SnSiF$_{6}$ (Fm$\bar{3}$m) by r²SCAN → mean Bader charge on tin atoms 1.78 e, mean Bader charge on silicon atoms 3.42 e, mean Bader charge on fluorine atoms -0.87 e
SrCa2PdPt6B2 (R-3m) by r²SCAN → mean Bader charge on strontium atoms 1.40 e, mean Bader charge on calcium atoms 1.41 e, mean Bader charge on palladium atoms -0.50 e, mean Bader charge on platinum atoms -0.73 e, mean Bader charge on boron atoms 0.32 e
Y2HfZrP4 (P2/m) by r²SCAN → mean Bader charge on yttrium atoms 1.77 e, mean Bader charge on hafnium atoms 1.89 e, mean Bader charge on zirconium atoms 1.82 e, mean Bader charge on phosphorus atoms -1.81 e
Al$_{2}$Cu$_{4}$VTi (P4/mmm) by r²SCAN → mean Bader charge on titanium atoms 1.34 e, mean Bader charge on vanadium atoms 0.94 e, mean Bader charge on copper atoms -1.23 e, mean Bader charge on aluminum atoms 1.32 e